First-principles data

* Mn3Co4Ru2Bi3 (Imm2, #44): GGA-PBEsol magnetic moment 1.33 μB/atom